## RbK2TlBr4 (P2/m), +1.2% biaxial strain in the (001) plane
DFT (r2SCAN) results
energy difference ΔE with respect to the unstrained lattice: 0.617 meV/atom
mean in-plane stress σ∥ (positive = tensile): 0.217 GPa

## monoclinic diantimony trioxide (P21/c), (010) plane strained biaxially by -1.2%
DFT (LDA) results
energy difference ΔE with respect to the unstrained lattice: 1.791 meV/atom
mean in-plane stress σ∥ (positive = tensile): -1.493 GPa